Calculated properties

Formula	Symmetry	System	Functional	Remark	WF [eV]
Ti₄CuSi₄	C2/m	(010) slab, 7.2 Å film	HSE06	-	4.2
SrPt2InSb	P21/m	(010) surface, 6.8 Å film	r²SCAN+SOC	-	3.8
NbInS₂	P6̄m2	(112̄0) slab, 8.2 Å film	PBEsol	-	4.1
V₅Mo	C2/m	(110) slab, 11.0 Å film	r²SCAN+rVV10	-	4.0
Ta3WMo2	P4/mmm	(110) surface, 6.8 Å film	PBEsol	-	4.8
SrRh2Bi2	P21/m	(100) surface, 9.6 Å film	HSE06	-	3.9
Ta₂W₄Mo	Cm	(010) slab, 4.5 Å film	vdW-DF-C09	-	4.4
ordered Ta₀.₅Nb₀.₅Mo	Cmm2	(010) slab, 6.9 Å film	PBEsol	-	4.7
Ba₂AuSi	R3m	(112̄0) slab, 4.4 Å film	r²SCAN	-	2.4
Y2C	-	(001) film, about 8 Å thick	PBEsol	-	2.8
LaFeSn3	I4mm	(100) surface, 9.3 Å film	HSE06	doubtful	3.8
Ti₂N (dititanium nitride)	P3̄1m	(101̄0) slab, 11.8 Å film	PBEsol	-	3.3